Computed values

crystal & system & method & remark & lowest segregation energy, referenced to a substitutional site in bulk HfO2 (negative values favour segregation) [eV] \\
\hline
(011) twin boundary in monoclinic HfO2 with Y substituted on a Hf site & charge state q = -1, one solute per 1.13 nm² of boundary & DD-PBE0 & not checked against measurements; no finite-size charge correction; the two grains differ in potential & -0.93 \\